MS-B86bl gives tetragonal TiIrAl2 (100) [I-4m2] (film 11.7 angstroms in thickness) a work function φ of 4.3 eV.
vdW-DF-cx gives hexagonal VNi3 (0001) [P63/mmc] (film 8.2 angstroms in thickness) a work function φ of 4.8 eV.
PBEsol gives monoclinic MnNi3Ga (110) [C2/c] (film 7.8 angstroms in thickness) a work function φ of 4.6 eV.
PBEsol predicts that monoclinic Zr2RhAu6 (010) [C2/m] (film 7.7 angstroms in thickness) has a work function φ of 4.6 eV.
r2SCAN predicts that tetragonal Rh8Sn (001) [I4/mmm] (film 5.8 angstroms in thickness) has a work function φ of 4.9 eV.
LDA predicts that a (100) surface slab of Ta3V2C5 (roughly 9 Å in thickness, a {211} face of the cubic parent, outermost tantalum substituted with tungsten) has a work function φ of 4.8 eV.
rev-vdW-DF2 predicts that trigonal HfZrSbAs (11-20) [P-3m1] (film 3.9 angstroms in thickness) has a work function φ of 4.7 eV.
PBEsol predicts that orthorhombic Ag2PO4 (001) [Fddd] (film 11.8 angstroms in thickness) has a work function φ of 7.1 eV.
r²SCAN+SOC gives the (110) surface of Hf3RuPd2 [P4/mmm] (9.0 Å film) a work function φ of 4.0 eV.
HSE06 predicts that tetragonal IrPdZnSn (100) [I-4m2] (film 8.3 angstroms in thickness) has a work function φ of 4.5 eV.
r2SCAN gives trigonal NiCu5 (11-20) [P-3m1] (film 5.0 angstroms in thickness) a work function φ of 4.4 eV.
HSE06 gives cubic MnNiSn (110) [F-43m] (film 10.2 angstroms in thickness) a work function φ of 4.3 eV.